{"formula": "T′-phase Eu2CuO4", "experiment": "band gap 1.7 eV", "xc": "HSE06", "calculated electronic band gap [eV]": 2.50}
{"formula": "Li6H4O", "sg": "Cmcm, No. 63", "xc": "HSE06", "calculated electronic band gap [eV]": 4.80}
{"formula": "CsPb2NiCl8", "sg": "P-1, No. 2", "xc": "HSE06", "calculated electronic band gap [eV]": 0.06}
{"formula": "Mn3O4F2", "sg": "P1, No. 1", "xc": "HSE06", "calculated electronic band gap [eV]": 1.42}
{"formula": "ScMg2Rh5P2", "sg": "P4/mbm", "xc": "r2SCAN", "calculated electronic band gap [eV]": 0.00}
{"formula": "alpha-tetraphosphorus trisulfide diiodide", "xc": "HSE06", "calculated electronic band gap [eV]": 2.89}
{"formula": "Ca2Ge7O16", "sg": "P-4b2, No. 117", "experiment": "optical gap 5.5 eV (powder, diffuse reflectance)", "xc": "GW (G0W0@r²SCAN)", "calculated electronic band gap [eV]": 5.99}
{"formula": "Li2CaThCl8", "sg": "P-1, No. 2", "xc": "HSE06", "calculated electronic band gap [eV]": 5.66}
{"formula": "CaGeO3 (calcium metagermanate)", "sg": "I4_1/a, No. 88", "xc": "HSE06", "calculated electronic band gap [eV]": 4.58}
{"formula": "C15H14O2S", "sg": "P-1, No. 2", "xc": "HSE06", "calculated electronic band gap [eV]": 2.73}
{"formula": "Mg8AuGa2", "sg": "Immm, No. 71", "xc": "r2SCAN", "calculated electronic band gap [eV]": 0.00}
{"formula": "AuAsTe", "sg": "Cm, No. 8", "xc": "HSE06", "calculated electronic band gap [eV]": 0.00}
{"formula": "NiPtSn", "sg": "P2_1/m, No. 11", "xc": "HSE06", "calculated electronic band gap [eV]": 0.00}
{"formula": "C19H13N", "sg": "P-1, No. 2", "xc": "HSE06", "calculated electronic band gap [eV]": 3.28}
{"formula": "Ba2BiCl", "sg": "R-3m, No. 166", "xc": "HSE06", "calculated electronic band gap [eV]": 1.25}
{"formula": "Ti3NiSi3", "sg": "C2/m, No. 12", "xc": "r2SCAN", "calculated electronic band gap [eV]": 0.00}